{"compound": "MgIr₃S₆O₂₄", "space_group": "#146", "method": "r²SCAN", "states at the Fermi level per eV per atom of its element (Ir 5d)": 1.83, "states at the Fermi level per eV per atom of its element (S 3p)": 0.011, "states at the Fermi level per eV per atom of its element (O 2p)": 0.12}